Simulation summary

When p-type carriers in tetragonal ZnCa4O5 (I4, tetragonal) is calculated with HSE06 + SOC, the thermoelectric power at 900 K and a carrier density of 1e+18 cm⁻³ is 877 uV/K, the thermoelectric power at 900 K and a carrier density of 1e+19 cm⁻³ is 679 uV/K, the thermoelectric power at 900 K and a carrier density of 1e+20 cm⁻³ is 481 uV/K and the thermoelectric power at 900 K and a carrier density of 1e+21 cm⁻³ is 282 uV/K.

When n-type carriers in orthorhombic AgPSe (Pnma, orthorhombic) is calculated with r2SCAN + SOC (remark: The undoped crystal's own electrons and holes change the coefficient by 10 μV/K or more up to 10²⁰ per cm³ at 300 K, up to 10²¹ at 600 K and up to 10²¹ at 900 K, and the second set's often at heavier doping and lower temperature too. Those values hang on the overlap, and on giving electrons and holes the same relaxation time. r2SCAN can close a real gap. HSE06 gives these bands a gap of 0.02 eV), the thermoelectric power at 900 K and a carrier density of 1e+18 cm⁻³ is -38 uV/K, the thermoelectric power at 900 K and a carrier density of 1e+19 cm⁻³ is -39 uV/K, the thermoelectric power at 900 K and a carrier density of 1e+20 cm⁻³ is -48 uV/K and the thermoelectric power at 900 K and a carrier density of 1e+21 cm⁻³ is -63 uV/K.

When n-type carriers in tetragonal InRh2Nb2Sb (I-42d, tetragonal) is calculated with HSE06 + SOC, the thermoelectric power at 900 K and a carrier density of 1e+18 cm⁻³ is -436 uV/K, the thermoelectric power at 900 K and a carrier density of 1e+19 cm⁻³ is -421 uV/K, the thermoelectric power at 900 K and a carrier density of 1e+20 cm⁻³ is -236 uV/K and the thermoelectric power at 900 K and a carrier density of 1e+21 cm⁻³ is -103 uV/K.

When n-type carriers in tetragonal ZnBaSbF (P4/nmm, tetragonal) is calculated with r2SCAN + SOC (remark: The undoped crystal's own electrons and holes change the coefficient by 10 μV/K or more up to 10²⁰ per cm³ at 300 K, up to 10²⁰ at 600 K and up to 10²⁰ at 900 K, and the second set's often at heavier doping and lower temperature too. Those values, of which some even have their sign reversed, hang on the gap, and on giving electrons and holes the same relaxation time. r2SCAN can close a real gap), the thermoelectric power at 900 K and a carrier density of 1e+18 cm⁻³ is 4 uV/K, the thermoelectric power at 900 K and a carrier density of 1e+19 cm⁻³ is 2 uV/K and the thermoelectric power at 900 K and a carrier density of 1e+20 cm⁻³ is -11 uV/K.

When n-type carriers in perovskite lanthanum indate is calculated with r2SCAN + SOC, the thermoelectric power at 900 K and a carrier density of 1e+18 cm⁻³ is -542 uV/K, the thermoelectric power at 900 K and a carrier density of 1e+19 cm⁻³ is -346 uV/K and the thermoelectric power at 900 K and a carrier density of 1e+20 cm⁻³ is -162 uV/K.

We ran r2SCAN + SOC on holes in NdBr3 (Cmcm) and found that its thermoelectric power at 900 K and a carrier density of 1e+18 cm⁻³ is 675 uV/K, its thermoelectric power at 900 K and a carrier density of 1e+19 cm⁻³ is 477 uV/K, its thermoelectric power at 900 K and a carrier density of 1e+20 cm⁻³ is 284 uV/K and its thermoelectric power at 900 K and a carrier density of 1e+21 cm⁻³ is 121 uV/K.

We ran r2SCAN + SOC on p-type carriers in cubic Ba3GeO5 (P-43m, cubic) and found that its thermoelectric power at 900 K and a carrier density of 1e+18 cm⁻³ is 850 uV/K, its thermoelectric power at 900 K and a carrier density of 1e+19 cm⁻³ is 651 uV/K, its thermoelectric power at 900 K and a carrier density of 1e+20 cm⁻³ is 453 uV/K and its thermoelectric power at 900 K and a carrier density of 1e+21 cm⁻³ is 252 uV/K.

We ran r2SCAN + SOC on p-type carriers in 3R-CuLaO2 and found that its thermoelectric power at 900 K and a carrier density of 1e+18 cm⁻³ is 932 uV/K, its thermoelectric power at 900 K and a carrier density of 1e+19 cm⁻³ is 733 uV/K, its thermoelectric power at 900 K and a carrier density of 1e+20 cm⁻³ is 535 uV/K and its thermoelectric power at 900 K and a carrier density of 1e+21 cm⁻³ is 336 uV/K.

When n-type carriers in orthorhombic Hf2MgO5 (Cmcm, orthorhombic) is calculated with HSE06 + SOC, the thermoelectric power at 900 K and a carrier density of 1e+18 cm⁻³ is -617 uV/K, the thermoelectric power at 900 K and a carrier density of 1e+19 cm⁻³ is -421 uV/K, the thermoelectric power at 900 K and a carrier density of 1e+20 cm⁻³ is -242 uV/K and the thermoelectric power at 900 K and a carrier density of 1e+21 cm⁻³ is -113 uV/K.

When n-type carriers in rhombohedral PtAg2F6 (R-3, rhombohedral) is calculated with r2SCAN + SOC (remark: The electrons are so heavy that they may hop rather than move in bands, which the calculation assumes), the thermoelectric power at 900 K and a carrier density of 1e+18 cm⁻³ is -846 uV/K, the thermoelectric power at 900 K and a carrier density of 1e+19 cm⁻³ is -648 uV/K, the thermoelectric power at 900 K and a carrier density of 1e+20 cm⁻³ is -449 uV/K and the thermoelectric power at 900 K and a carrier density of 1e+21 cm⁻³ is -249 uV/K.

When p-type carriers in orthorhombic BiY3O7 (Cmcm, orthorhombic) is calculated with r2SCAN + SOC, the thermoelectric power at 900 K and a carrier density of 1e+18 cm⁻³ is 748 uV/K, the thermoelectric power at 900 K and a carrier density of 1e+19 cm⁻³ is 550 uV/K, the thermoelectric power at 900 K and a carrier density of 1e+20 cm⁻³ is 353 uV/K and the thermoelectric power at 900 K and a carrier density of 1e+21 cm⁻³ is 166 uV/K.

When n-type carriers in brenkite (Ca2CO3F2) is calculated with r2SCAN + SOC, the thermoelectric power at 900 K and a carrier density of 1e+18 cm⁻³ is -809 uV/K, the thermoelectric power at 900 K and a carrier density of 1e+19 cm⁻³ is -611 uV/K, the thermoelectric power at 900 K and a carrier density of 1e+20 cm⁻³ is -412 uV/K and the thermoelectric power at 900 K and a carrier density of 1e+21 cm⁻³ is -210 uV/K.

When n-type carriers in tetragonal Bi2OSe2 (P4/nmm, tetragonal) is calculated with r2SCAN + SOC (remark: The undoped crystal's own electrons and holes change the coefficient by 10 μV/K or more up to 10¹⁹ per cm³ at 600 K and up to 10¹⁹ at 900 K, and the second set's often at heavier doping and lower temperature too. Those values hang on the gap, and on giving electrons and holes the same relaxation time. r2SCAN usually makes a gap too narrow. HSE06 gives these bands a gap of 0.48 eV), the thermoelectric power at 900 K and a carrier density of 1e+18 cm⁻³ is -102 uV/K, the thermoelectric power at 900 K and a carrier density of 1e+19 cm⁻³ is -190 uV/K, the thermoelectric power at 900 K and a carrier density of 1e+20 cm⁻³ is -168 uV/K and the thermoelectric power at 900 K and a carrier density of 1e+21 cm⁻³ is -79 uV/K.

When electrons in Ta2PtSe7 (C2/m) is calculated with r2SCAN + SOC (remark: The undoped crystal's own electrons and holes change the coefficient by 10 μV/K or more up to 10²⁰ per cm³ at 300 K, up to 10²¹ at 600 K and up to 10²¹ at 900 K, and the second set's often at heavier doping and lower temperature too. Those values hang on the overlap, and on giving electrons and holes the same relaxation time. r2SCAN can close a real gap. HSE06 gives these bands no gap), the thermoelectric power at 900 K and a carrier density of 1e+18 cm⁻³ is -11 uV/K, the thermoelectric power at 900 K and a carrier density of 1e+19 cm⁻³ is -11 uV/K, the thermoelectric power at 900 K and a carrier density of 1e+20 cm⁻³ is -15 uV/K and the thermoelectric power at 900 K and a carrier density of 1e+21 cm⁻³ is -40 uV/K.

We ran r2SCAN + SOC on p-type carriers in monoclinic Mg2Si5N8 (Cc, monoclinic) and found that its thermoelectric power at 900 K and a carrier density of 1e+18 cm⁻³ is 780 uV/K, its thermoelectric power at 900 K and a carrier density of 1e+19 cm⁻³ is 581 uV/K, its thermoelectric power at 900 K and a carrier density of 1e+20 cm⁻³ is 382 uV/K and its thermoelectric power at 900 K and a carrier density of 1e+21 cm⁻³ is 182 uV/K.

When p-type carriers in tetragonal LaAlO3 (lanthanum aluminum oxide) (I4/mcm, tetragonal) is calculated with r2SCAN + SOC, the thermoelectric power at 900 K and a carrier density of 1e+18 cm⁻³ is 883 uV/K, the thermoelectric power at 900 K and a carrier density of 1e+19 cm⁻³ is 685 uV/K, the thermoelectric power at 900 K and a carrier density of 1e+20 cm⁻³ is 487 uV/K and the thermoelectric power at 900 K and a carrier density of 1e+21 cm⁻³ is 292 uV/K.